First-principles data

Compound  Space group  System  Method  Remark  Result  measured
Pd4CuAg  C2/m  on the lattice of Pd4CuIn  BEEF-vdW  -  mean density of states in a window of roughly ±0.2 eV centred on EF 1.496 states/eV per atom  -
SrAuAl2Ge  I4mm  at 1.5 GPa  mBEEF  -  mean density of states in a window of roughly ±0.2 eV centred on EF 0.247 states/eV per atom  -
hexagonal RuTiSc  #189  -  BEEF-vdW  -  mean density of states in a window of roughly ±0.2 eV centred on EF 1.200 states/eV per atom  -
hexagonal CoAgS₂  #194  -  PBEsol  -  50th-percentile optical transition energy 2.159 eV  -
hexagonal ErKS₂  #194  -  PET-OMat-S (machine-learned potential)  -  elastic stiffness coefficient c44 23.41 GPa; VRH Poisson's ratio 0.236; vL (polycrystal) 4.284 km/s; polycrystalline transverse sound velocity 2.516 km/s; elastic Debye temperature θD 281.4 K  -
ZrSn2S6  P-31m  -  HSEsol  -  calculated minimum direct band gap 1.563 eV  -
orthorhombic CdRb₂CsF₅  #71  -0.75% biaxial strain in the (100) plane  HSE06  -  atomic volume 21.3 A^3/atom  -
tetragonal Cu₄Rh₅  #139  -  r²SCAN  -  mean density of states in a window of roughly ±0.2 eV centred on EF 1.458 states/eV per atom  -
Ga5P3As2  C2  -  HSE06@PBE  -  calculated minimum direct band gap 2.094 eV  GaP0.6As0.4 (alloy, F-43m): smallest direct gap = 2.16 eV (polycrystal, 1e+17 carriers per cm³, 300 K, electroreflectance)
monoclinic V₂NiSe₆  #12  on the lattice of NiNb2Se6  r2SCAN+rVV10  -  mean density of states in a window of roughly ±0.2 eV centred on EF 0.239 states/eV per atom  -
Cr2Co3  I4/mmm  at 10 GPa  PBEsol  doubtful  magnetic moment 0.06 μB/atom  -
Pd3Co2  Cmmm  -  HSE06  -  calculated band gap 0.00 eV  -